MnPdNi4 in F-43m (UUDD spin arrangement) was studied in HSE06, where its theoretical band gap equals 0.00 eV.
Hf5Mn4Ru in P4/mmm was studied in HISS (remark: doubtful: it relaxed to a cell whose proportions differ from the given one's by over 8%), where its volume equals 18.0 Å^3/atom.